First-principles data

We ran PBEsol0 on AlGa3Ge4O14 in P1 (remark: doubtful: it includes the strain energy of another functional's geometry) and found that its energy of mixing from Al2Ge2O7 and Ga2Ge2O7 in the C2/c structure is 1.142 meV/atom.
When AlGaGe2O7 in Cc is calculated with TPSS (remark: doubtful: it includes the strain energy of another functional's geometry), the energy of mixing from Al2Ge2O7 and Ga2Ge2O7 in the C2/c structure is 1.106 meV/atom.